Task: estimate the DFT-r2SCAN result for sulfur in an interstitial position in tantalum disilicide (TaSi2) in P6222 (lowest-energy site, kick-out configuration with S on the Si site, S coordinated by 3 Si and 4 Ta, host Si displaced from lattice sites, S from H2S releasing H2) (remark: not checked against measurements).
Answer: E_sol (no ZPE) 5.44 eV and zero-point-corrected energy of solution ΔE_sol 5.37 eV

Task: estimate the DFT-r2SCAN result for interstitially incorporated Au in amorphous TaN (starting positions at the largest voids, after relaxation, mean over sites) (remark: not checked against measurements; a learned potential made the glass; an estimate, as the glass settled further at some sites).
Answer: heat of solution relative to bulk Au 1.00 eV

Q: What does r²SCAN on r²SCAN+rVV10 geometries give for one H2 molecule in non-crystalline La2Si2O7 (energetically preferred site in one glass model, centered 2.55 Å from the nearest atom of the unperturbed network, closest approach H–O at 2.25 Å) (remark: not checked against measurements; a learned potential made the glass)?
A: The gas insertion energy E_ins (w.r.t. the free gas, negative for binding) is 0.07 eV.

Q: What does r²SCAN+rVV10 on r²SCAN geometries give for an additional Au atom in carbon-doped oxide (SiCOH) with one methyl per Si atom (total charge -1, E_F halfway between the band edges, sample mean over cells with the metal at each cell's lowest-energy site) (remark: not checked against measurements; the glass is a bond-switching model)?
A: The heat of solution relative to bulk Au is 3.13 eV and the insertion energy relative to an isolated Au atom is -0.69 eV.

Task: estimate the PBEsol on r²SCAN geometries result for interstitially incorporated Rh in amorphous AlN (for q = 0, averaged over cells with only the lowest-energy site of each counted) (remark: not checked against measurements; a learned potential made the glass).
Answer: heat of solution relative to bulk Rh 1.67 eV and insertion energy relative to an isolated Rh atom -5.00 eV

Q: What does r²SCAN+rVV10 on r²SCAN geometries give for interstitially incorporated Bi in amorphous La2O3 (total charge -1, E_F halfway between the band edges, sample mean over cells with the metal at each cell's lowest-energy site) (remark: not checked against measurements; a learned potential made the glass; the glass settled further in some cells)?
A: The heat of solution relative to bulk Bi is 0.49 eV and the insertion energy relative to an isolated Bi atom is -2.06 eV.

Q: What does HSE06 on r²SCAN geometries give for an extra Ca atom in borosilicate glass with four B to 15 Si (total charge +1, E_F halfway between the band edges, sample mean over cells with the metal at each cell's lowest-energy site) (remark: not checked against measurements; the glass is a bond-switching model; charge or spin leaves the guest in some cells)?
A: The insertion energy relative to an isolated Ca atom is -2.37 eV.

Task: estimate the optB86b-vdW on r²SCAN geometries result for a substitutional manganese impurity at the silicon site in trinickel silicide (Ni3Si) in Pm-3m (chemical potentials bounded by the elemental phases or spontaneous vacancy formation, competing compounds not considered) (remark: not checked against measurements).
Answer: Mn impurity formation energy in the Ni-rich limit, referenced to bulk Mn 0.03 eV and Mn impurity formation energy in the Si-rich limit, referenced to bulk Mn 1.83 eV

Task: estimate the r²SCAN+rVV10 on rescaled r²SCAN geometries result for S at a vacancy trap on the W sublattice of tungsten mononitride (WN) in Pm-3m (S at W vacancy, 3 W and 3 N neighbours, host N displaced off lattice sites, vacancy formation included, S from H2S releasing H2, elemental W reference) (remark: not checked against measurements).
Answer: E_sol (no ZPE) 3.47 eV and solution energy with zero-point vibrational energy (ZPVE) evaluated at the r2SCAN level 3.40 eV

Task: estimate the r²SCAN+rVV10 on rescaled r²SCAN geometries result for P at a vacancy trap on the Al sublattice of OsAl in Pm-3m (8 Os and 6 Al around the P atom, energy to form the vacancy counted, P2 gas as the P source, removed Al placed in a pure Al reservoir) (remark: not checked against measurements).
Answer: E_sol (no ZPE) -0.82 eV and solution energy with zero-point vibrational energy (ZPVE) evaluated at the r2SCAN level -0.80 eV

Task: estimate the optB86b-vdW on r²SCAN geometries result for Pt on N's site in MoN in Pnma (remark: not checked against measurements; the perfect host can distort, which makes this less sure).
Answer: dissolution energy of Pt with bulk Pt and N2 as reference states 5.93 eV

Q: What does DFT-r2SCAN give for nickel in an interstitial position in Ta4N5 in I4/m (remark: not checked against measurements)?
A: The heat of solution of Ni from bulk nickel is 2.18 eV.

Task: estimate the DD-PBE0 on r²SCAN geometries result for an extra La atom in amorphous Si4O5N2 (charge +3, Fermi level at mid-gap, mean over cells' lowest sites) (remark: not checked against measurements; a learned potential made the glass).
Answer: insertion energy relative to an isolated La atom -4.56 eV

Q: What does PBEsol on rescaled r²SCAN geometries give for fluorine in an interstitial position in tantalum diboride (TaB2) in P6/mmm (energetically preferred site, F with 1 neighboring B, referenced to F2 gas) (remark: not checked against measurements; the real crystal is probably full of vacancies, unlike this ideal one)?
A: The E_sol (no ZPE) is 3.52 eV and the solution energy with zero-point vibrational energy (ZPVE) evaluated at the r2SCAN level is 3.57 eV.

Task: estimate the DFT-r2SCAN result for B at a vacancy trap on the Si sublattice of molybdenum disilicide (MoSi2) in I4/mmm (B coordinated by 5 Si and 5 Mo, vacancy formation energy included, B from B2H6 releasing H2, removed Si referenced to elemental Si) (remark: not checked against measurements; vacancy energies converge slowly with the cell's size in this crystal).
Answer: E_sol (no ZPE) 1.76 eV and zero-point-corrected energy of solution ΔE_sol 1.38 eV

Q: What does RPBE on r²SCAN geometries give for a substitutional zinc impurity at the carbon site in dimolybdenum carbide (Mo2C) in Pbcn (remark: not checked against measurements)?
A: The dissolution energy of Zn with bulk Zn and diamond as reference states is 4.87 eV.